Simulation summary

Within HSE06 ΔSCF, a Ge atom (bonded to 3 Si at 2.41 to 2.56 Å; 2.1 Å from the defect's centre; 0.7 Å into the Si0.5Ge0.5 from the interface) at a Si vacancy (charge 0; 2.1 Å into the Si0.5Ge0.5 from the interface) in a stack of fully strained Si0.5Ge0.5 on Si(001) (remark: atoms' shifts narrowly missed their lab check; one small model of the interface) is found to have a Ge 2p BE shift vs. the same atom without the defect of -0.10 eV.
F on O's site next to interstitial H in α-quartz GeO2 in P3121 (charge 0, atom: Ge with 1 H at 1.49 Å and 3 O at 1.76 to 1.79 Å, 1.5 Å from the defect) was studied in HSE06 ΔSCF on r2SCAN geometries (remark: such values missed their lab check), where its Ge 2p BE shift vs. pristine crystal equals -0.54 eV.